Simulation summary

| compound | system | theory | remark | ⁷¹Ga C_Q [MHz] |
|---|---|---|---|---|
| amorphous InGaZnO4 | Ga atom (bonded to 4 O; 2.88 Å from the defect) at interstitial H (charge -1; as H on metal; nearest metals In at 1.8 Å, Zn at 2.0 Å, Ga at 2.9 Å, Ga at 3.0 Å and Ga at 3.2 Å) | HSE06 on r2SCAN geometries | such values missed their lab check; a learned potential made the glass; usually not the lowest form at this charge; includes a lasting rearrangement of the glass | 13.7 |